θ-Al2O3 / r2SCAN+rVV10 / formation energy -3.3 eV/atom; vs experiment: Al2O3 (phase not stated): formation enthalpy -1676 kJ/mol (298.15 K)
orthorhombic CuCo3Dy3(0 2 1) surface (Cmcm) / r2SCAN / surface energy 1.3 J/m2
monoclinic ReFeCaO6 (Pc) / HSE06 / volume 12 Å³/atom
tetragonal CuMg2Sc (I4/mmm) / r2SCAN / shear modulus 31 GPa / Young's modulus 80 GPa
hexagonal In4Mg6Sr (P-6m2) / PBEsol / formation energy -0.2 eV/atom
A15 Cr3Si(1 1 1) surface / r2SCAN / surface energy 2.5 J/m2
tetragonal ZnCdMg30O32 (P4/mmm) / r2SCAN / shear modulus 127 GPa / Young's modulus 303 GPa
monoclinic Ga2Ag2Se3S (C2) / r2SCAN / formation energy -0.6 eV/atom
monoclinic Zn3Au2Ba (C2/m), sulfur at an interstitial site / r2SCAN / binding energy of one added S atom 1.16 eV / volume that one added S atom takes up 23.8 Å³ / change of the cell's net moment with one S atom added 0.00 μB
orthorhombic GaIrCe (Pnma), neutral gallium vacancy / r2SCAN / change of the net moment by a vacancy -1.16 μB
tetragonal CdHg4Se5 (I-4m2) / r2SCAN+rVV10 / bulk modulus 52 GPa
tetragonal Nb54N (P4/mmm), NM calculation / r2SCAN / density 8.52 g/cm³ / cohesive energy 6.45 eV/atom / states at Fermi level 1.344 per eV per atom
monoclinic Ni5O6 (C2/m) / r2SCAN+U+rVV10 / density 6.19 g/cm³ / energy above competing phases 57 meV/atom
orthorhombic Be3Mo2B2 (Cmmm) / r2SCAN / largest atomic moment 0.08 μB / magnetisation 0.09 T / size of the spin polarisation at Fermi level 6 %
monoclinic HfBa2Li2Se5 (C2/m) / HSE06 / net magnetic moment 0.0 μB/atom
triclinic Ag23TlS8F8 (P1) / evGW0 / calculated band gap 1.6 eV